Simulation summary

| compound | space group | method | result |
|---|---|---|---|
| ZnCuAs₂O₇ | P2₁/c, #14 | r²SCAN+U | arsenic 4p occupation number per atom 1.2; occupied As 4p band centre relative to the VBM -5.09 eV; oxygen 2p occupation number per atom 5.1; occupied O 2p band centre relative to the VBM -2.78 eV |
| Y4GeSeS2 | P2/m | DFT-r2SCAN | yttrium 4d occupation number per atom 2.1; germanium 4s occupation number per atom 1.3; band center ε_4s − E_F of occupied Ge states -8.63 eV; germanium 4p occupation number per atom 3.3; band center ε_4p − E_F of occupied Ge states -2.10 eV; selenium 4p occupation number per atom 4.6 |
| Bi₂AgPd₆ | C2/m, #12 | DFT-r2SCAN | bismuth 6p occupation number per atom 3.1; band center ε_6p − E_F of occupied Bi states -4.17 eV |
| Au₂Cu₆Ge | P2/m, #10 | DFT-r2SCAN | germanium 4p occupation number per atom 3.2; band center ε_4p − E_F of occupied Ge states -4.23 eV |